β-WB, substitutional Zr on the W site, 1/14 substitution by r2SCAN meta-GGA => substitution energy -1.08 eV
cesium yttrium tin chloride CsYSnCl6 (P312, trigonal), (11-20) face, 14.3 Å thick film by DFT-LDA (remark: doubtful: it includes the strain energy of another functional's geometry) => surface energy per unit area 0.22 J/m^2
ordered Mg0.8Zn0.2Cu (P4/mmm, tetragonal) by r2SCAN meta-GGA => density of electronic states g(E) within roughly 0.2 eV on either side of the Fermi level 0.262 states/eV per atom
TiNbMo2Al12 intermetallic (I4/mmm, tetragonal), neutral antisite Nb on the Al sublattice (next to 8 Al, 2 Mo, 1 Nb and 1 Ti), 32-atom simulation cell, with respect to the elemental phases by GGA-PBEsol => energy of formation 1.52 eV